Computed values

rev-vdW-DF2 run on the reaction H2O* → OH* + H* on Ru(0001) precovered with 1.9 (MeCp) per nm², 1.59 nm² cell finished: O-H distance in the transition state (breaking bond) = 1.42 Å, magnitude of the transition state's imaginary frequency (rigid slab) = 1160 cm-1, net Bader charge on the adsorbate in the transition state = -0.40 e, zero-point correction to the forward barrier = -0.20 eV